[HSE06] CaPb2O2Cl2, In substituting for Pb in a sheet, 1 in 10 (remark: doubtful): maximum atom-resolved spin moment = 0.161 Bohr magnetons
[PBEsol] MgCo5Ga4(110) slab (P4/mmm, no. 123), thickness t = 6.1 Å: workfunction = 4.7 eV
[r²SCAN+D3(BJ)] NbVSe4 (C2/m, no. 12): V/N = 22 Å3/atom
[r2SCAN] AuSb (Fm-3m), neutral Ar interstitial, 32-atom cell (remark: doubtful): density of electronic states g(E) within roughly 0.4 eV on either side of the Fermi level = 0.406 states/eV per atom
[PBEsol] Rb2AgCrCl6 (R-3, no. 148), Se_Cl, 1/18 substitution: M_tot per cell = 8 Bohr magnetons, maximum atom-resolved spin moment = 2.775 Bohr magnetons
[vdW-DF3-opt2] SrCuGa6 (P4/mmm, no. 123): density of electronic states g(E) within roughly 0.4 eV on either side of the Fermi level = 0.262 states/eV per atom
[r2SCAN] Pd3AuSn6(11-20) slab (R-3m, no. 166), thickness t = 4.4 Å: surface formation energy = 0.7 J/m²
[PBEsol+DMFT] TiTaZnC(11-20) slab (R3m, no. 160), thickness t = 4.6 Å: largest paramagnetic-state d-shell local moment at long times = 0.193 Bohr magnetons, largest instantaneous d-electron local moment = 1.591 Bohr magnetons, QP mass enhancement = 1.087
[r2SCAN] ordered Ba0.5Sr1.5Cu(110) slab (C2/m, no. 12), thickness t = 4.2 Å: surface formation energy = 0.5 J/m²
[HISS] ScZnIn(11-20) slab (P63mc, no. 186), thickness t = 4.5 Å: calculated electronic band gap = 0.0 eV
[r2SCAN] CaHgO2 (P63/mmc), (11-20) surface, 5.3 Å film: average distance from each atom to its closest neighbor = 2.036 Å, film thickness (nucleus to nucleus) = 3.450 Å, shortest interatomic contact = 1.959 Å
[SevenNet-l3i5 (machine-learned potential)] YScAuAg (F-43m), neutral Sc-on-Au antisite, 32-atom cell, from the pure elements: defect formation enthalpy ΔHf = 1.9 eV
[PBEsol] Hf2VN3 (P-3m1), neutral V vacancy, 24-atom cell, from the pure elements (remark: doubtful): defect formation enthalpy ΔHf = 1.5 eV
[vdW-DF3-opt2] V3W2Mo3 (Immm), (100) surface, 7.7 Å film: workfunction = 4.3 eV
[HSE06] Au5Zn2Ga2 (C2/m), (110) surface, 7.8 Å film (remark: doubtful: it includes the strain energy of another functional's geometry): surface formation energy = 0.5 J/m²
[r2SCAN] Sc3RuAg2 (P4/mmm, no. 123), V_Ru^{0}, 24-atom supercell: density of electronic states g(E) within roughly 0.4 eV on either side of the Fermi level = 0.731 states/eV per atom
[PBEsol] HfZr2PtAu2Al3 (Amm2, no. 38), Ag_Au, doped with 25% silver: density of electronic states g(E) within roughly 0.4 eV on either side of the Fermi level = 0.457 states/eV per atom
[r²SCAN+D3(BJ)-ATM] BaI4 (P-1), (100) surface, 11.5 Å film: conduction band minimum below the vacuum level = 4.5 eV
[r2SCAN] Sc5Si2Sb (Fmmm), neutral Si-on-Sb antisite, 32-atom cell: density of electronic states g(E) within roughly 0.4 eV on either side of the Fermi level = 1.099 states/eV per atom
[rSCAN] Ba2Ca2SbBiS (I4mm) (remark: doubtful): harmonic mean of the directional hole effective masses = 0.257 m_0
[HSE06] ordered Ca3Sn0.5Si0.25Ge0.25O (Pmm2, no. 25): density = 3.369 g cm⁻³, average distance from each atom to its closest neighbor = 2.573 Å, lattice parameter along the a axis = 4.774 Å, b lattice parameter = 6.755 Å, c = 13.49 Å, average distance from Ge to its 12 nearest neighbors = 3.356 Å
[mTASK] AgCo2GaF8 (Cmmm, no. 65), H_i^{0}, 24-atom supercell (remark: not the ground state): M_tot per cell = 11 Bohr magnetons, maximum atom-resolved spin moment = 2.640 Bohr magnetons
[PBEsol] CaAu2SiS4 (I222): strong-absorption onset (α = 10 μm⁻¹) = 2.563 eV, reflectance at 589 nm = 27.49 %, refractive index n (λ = 589 nm) = 3.199, extinction coefficient at 589 nm = 0.128, refractive index n (λ = 193 nm) = 2.156, extinction coefficient at 193 nm = 1.812
[MACE-MPA-0 (machine-learned potential)] Ca2RhIr3Sn4 (P-4m2, no. 115), V_Ir^{0} (4-fold site), supercell size: 30 atoms, reference: pure elements: defect formation enthalpy ΔHf = 0.5 eV
[PBEsol] CaNbRh (P4/nmm, no. 129): density of electronic states g(E) within roughly 0.4 eV on either side of the Fermi level = 0.741 states/eV per atom
[SevenNet-l3i5 (machine-learned potential)] Sc6In2O (Fm-3m, no. 225): E_f = -1.0 eV atom⁻¹
[LDA] Mg2La2BiSbO (Cmcm, no. 63): density of electronic states g(E) within roughly 0.4 eV on either side of the Fermi level = 0.481 states/eV per atom
[r2SCAN] V2In (I4/mmm), (100) surface, 6.3 Å film: workfunction = 3.6 eV
[r2SCAN] PtRh2CoAl4 (C2/m, no. 12) (remark: doubtful: the cells may differ in a second way, such as a distortion that only some of them made, so their differences needn't come from the stated change): lattice parameter along the a axis = 7.508 Å, b lattice parameter = 4.062 Å, c = 7.531 Å
[SG4] NbPd5Al (P4/mmm, no. 123), V_Al^{0}, supercell size: 28 atoms, reference: pure elements (remark: doubtful: it includes the strain energy of another functional's geometry): defect formation enthalpy ΔHf = 2.8 eV
[PBEsol] Ag7Cu2(100) slab (C2/m, no. 12), thickness t = 4.3 Å: calculated electronic band gap = 0.0 eV
[vdW-DF-C09] A15 V3Au (Pm-3n, no. 223): density of electronic states g(E) within roughly 0.4 eV on either side of the Fermi level = 1.417 states/eV per atom